1. amorphous SiO2 with 4.1 OH per nm², band of the Si-O stretch of OH bonded to Si (mixed with the motion of the slab's own bonds; 4 modes per cell) at the reacting site before the step O-H* + SiH3(NiPr2) → O-SiH3* + HNiPr2, 1.5 nm² cell: r²SCAN+rVV10 (remark: such values missed their lab check in r2SCAN+rVV10; one small patch, and a learned potential made the glass) harmonic wavenumber of the band's lowest mode 947 cm-1, harmonic wavenumber of the band's highest mode 987 cm-1, harmonic wavenumber (as seen by a field normal to the surface) 978 cm-1, harmonic wavenumber (as seen by a field parallel to the surface) 970 cm-1